Within PET-OMat-S (machine-learned potential), In₂Zn₂FePdTi₂ (space group No. 115) is found to have an elastic constant C44 of 58.87 GPa, a Poisson's ratio (Hill average) of 0.379, a longitudinal speed of sound in a polycrystal of 4.401 km/s, a transverse speed of sound in a polycrystal of 1.945 km/s and an elastic Debye temperature of 258.7 K.
Within SevenNet-0 (machine-learned potential), Ba2Mg3Si (space group R-3m) is found to have an elastic constant C44 of 13.42 GPa, a Poisson's ratio (Hill average) of 0.315, a longitudinal speed of sound in a polycrystal of 3.677 km/s, a transverse speed of sound in a polycrystal of 1.912 km/s and an elastic Debye temperature of 206.1 K.
Within SevenNet-l3i5 (machine-learned potential), Mg₂Cd₃SSe₄ (space group No. 160) is found to have an elastic constant C44 of 14.27 GPa, a Poisson's ratio (Hill average) of 0.341, a longitudinal speed of sound in a polycrystal of 3.958 km/s, a transverse speed of sound in a polycrystal of 1.945 km/s and an elastic Debye temperature of 214.1 K.
Cd₃Ba₃SbAs₂H₃ (space group No. 146) was studied in PET-OMAD-S (machine-learned potential), where its elastic constant C44 equals 29.06 GPa, its Poisson's ratio (Hill average) equals 0.250, its longitudinal speed of sound in a polycrystal equals 3.439 km/s, its transverse speed of sound in a polycrystal equals 1.985 km/s and its elastic Debye temperature equals 229.8 K.
Within PET-OMat-S (machine-learned potential), BaAg₂Al₃ intermetallic (space group No. 191) is found to have an elastic constant C44 of 43.38 GPa, a Poisson's ratio (Hill average) of 0.261, a longitudinal speed of sound in a polycrystal of 4.458 km/s, a transverse speed of sound in a polycrystal of 2.534 km/s and an elastic Debye temperature of 300.0 K.
ZrPd2Cu (space group I4/mmm) was studied in MACE-MPA-0 (machine-learned potential), where its elastic constant C44 equals 83.10 GPa, its Poisson's ratio (Hill average) equals 0.330, its longitudinal speed of sound in a polycrystal equals 5.040 km/s, its transverse speed of sound in a polycrystal equals 2.542 km/s and its elastic Debye temperature equals 336.9 K.
Within DFT-PBEsol, TiCo₄Pt intermetallic (space group No. 216) is found to have an elastic constant C44 of 93.55 GPa, a largest spin moment on one atom of 1.476 μB, a Poisson's ratio (Hill average) of 0.328, a longitudinal speed of sound in a polycrystal of 5.593 km/s, a transverse speed of sound in a polycrystal of 2.832 km/s and an elastic Debye temperature of 413.7 K.
Within PET-OMAD-S (machine-learned potential), NaTlAg₂Te₂ (sodium thallium silver telluride) (space group No. 164) is found to have an elastic constant C44 of 13.06 GPa, a Poisson's ratio (Hill average) of 0.304, a longitudinal speed of sound in a polycrystal of 2.682 km/s, a transverse speed of sound in a polycrystal of 1.424 km/s and an elastic Debye temperature of 158.1 K.
AgCu5 (space group P4/mmm) was studied in MACE-MPA-0 (machine-learned potential), where its elastic constant C44 equals 69.34 GPa, its Poisson's ratio (Hill average) equals 0.345, its longitudinal speed of sound in a polycrystal equals 4.404 km/s, its transverse speed of sound in a polycrystal equals 2.140 km/s and its elastic Debye temperature equals 303.9 K.
stannite SnCu₂BeS₄ was studied in PET-OMAD-S (machine-learned potential), where its elastic constant C44 equals 46.12 GPa, its Poisson's ratio (Hill average) equals 0.317, its longitudinal speed of sound in a polycrystal equals 5.316 km/s, its transverse speed of sound in a polycrystal equals 2.754 km/s and its elastic Debye temperature equals 350.8 K.
Within SevenNet-0 (machine-learned potential), HfSi₃C₄ (space group No. 115) (remark: doubtful: the cell is unstable against strain in DFT) is found to have an elastic constant C44 of 67.57 GPa, a Poisson's ratio (Hill average) of 0.340, a longitudinal speed of sound in a polycrystal of 7.379 km/s, a transverse speed of sound in a polycrystal of 3.635 km/s and an elastic Debye temperature of 535.1 K.
Rh₃Cd intermetallic (space group No. 194) was studied in DFT-PBEsol, where its elastic constant C44 equals 46.63 GPa, its Poisson's ratio (Hill average) equals 0.358, its longitudinal speed of sound in a polycrystal equals 5.062 km/s, its transverse speed of sound in a polycrystal equals 2.379 km/s and its elastic Debye temperature equals 325.4 K.
Within DFT-PBEsol, Sr₃PCl₃ (space group No. 221) is found to have an elastic constant C44 of 16.15 GPa, a Poisson's ratio (Hill average) of 0.239, a longitudinal speed of sound in a polycrystal of 4.675 km/s, a transverse speed of sound in a polycrystal of 2.739 km/s and an elastic Debye temperature of 290.2 K.
Within PET-OMat-S (machine-learned potential), Zn₃Se₂Te (space group No. 156) is found to have an elastic constant C44 of 20.98 GPa, a Poisson's ratio (Hill average) of 0.290, a longitudinal speed of sound in a polycrystal of 3.964 km/s, a transverse speed of sound in a polycrystal of 2.154 km/s and an elastic Debye temperature of 242.8 K.
Within PET-OMAD-S (machine-learned potential), AuAg₂SbTe₄ (space group No. 121) is found to have an elastic constant C44 of 15.27 GPa, a Poisson's ratio (Hill average) of 0.403, a longitudinal speed of sound in a polycrystal of 3.029 km/s, a transverse speed of sound in a polycrystal of 1.224 km/s and an elastic Debye temperature of 130.0 K.
Within PET-MAD-S 1.6 (machine-learned potential), InHgAt₄ (space group No. 82) (remark: doubtful: it relaxed to a cell whose proportions differ from the given one's by over 8%) is found to have an elastic constant C44 of 5.47 GPa, a Poisson's ratio (Hill average) of 0.388, a longitudinal speed of sound in a polycrystal of 1.332 km/s, a transverse speed of sound in a polycrystal of 0.570 km/s and an elastic Debye temperature of 53.89 K.
Pb2CdS3 (space group P-3m1) was studied in PET-OMat-S (machine-learned potential), where its elastic constant C44 equals 25.21 GPa, its Poisson's ratio (Hill average) equals 0.340, its longitudinal speed of sound in a polycrystal equals 3.495 km/s, its transverse speed of sound in a polycrystal equals 1.720 km/s and its elastic Debye temperature equals 197.0 K.
Y₂Au₃Zn intermetallic (space group No. 166) was studied in MACE-MPA-0 (machine-learned potential), where its elastic constant C44 equals 20.71 GPa, its Poisson's ratio (Hill average) equals 0.353, its longitudinal speed of sound in a polycrystal equals 3.156 km/s, its transverse speed of sound in a polycrystal equals 1.505 km/s and its elastic Debye temperature equals 183.8 K.
Within EAM (force field), TiPd4 (space group I4/m) is found to have an elastic constant C44 of 55.50 GPa, a Poisson's ratio (Hill average) of 0.391, a longitudinal speed of sound in a polycrystal of 4.426 km/s, a transverse speed of sound in a polycrystal of 1.875 km/s and an elastic Debye temperature of 253.0 K.
ordered InP₀.₇₅Sb₀.₂₅ (space group No. 160) was studied in rev-vdW-DF2, where its elastic constant C44 equals 21.50 GPa, its Poisson's ratio (Hill average) equals 0.302, its Vickers hardness (empirical estimate) equals 3.596 GPa, its longitudinal speed of sound in a polycrystal equals 4.156 km/s, its transverse speed of sound in a polycrystal equals 2.214 km/s and its elastic Debye temperature equals 240.3 K.
Within PET-OMat-S (machine-learned potential), Nb2WVC4 (space group P3m1) is found to have an elastic constant C44 of 93.82 GPa, a Poisson's ratio (Hill average) of 0.298, a longitudinal speed of sound in a polycrystal of 7.335 km/s, a transverse speed of sound in a polycrystal of 3.931 km/s and an elastic Debye temperature of 591.0 K.
Within PET-OMat-S (machine-learned potential), RbIrS₂ (rubidium iridium sulfide) (space group No. 160) is found to have an elastic constant C44 of 28.08 GPa, a Poisson's ratio (Hill average) of 0.264, a longitudinal speed of sound in a polycrystal of 4.243 km/s, a transverse speed of sound in a polycrystal of 2.404 km/s and an elastic Debye temperature of 285.6 K.
TiNiCo₅ intermetallic (space group No. 123) was studied in PET-OMat-S (machine-learned potential), where its elastic constant C44 equals 72.72 GPa and its Poisson's ratio (Hill average) equals 0.380.
Mn₃Ni intermetallic (space group No. 221) was studied in DFT (r2SCAN) (remark: doubtful), where its elastic constant C44 equals 213.5 GPa, its Poisson's ratio (Hill average) equals 0.280, its longitudinal speed of sound in a polycrystal equals 7.443 km/s, its transverse speed of sound in a polycrystal equals 4.116 km/s and its elastic Debye temperature equals 626.3 K.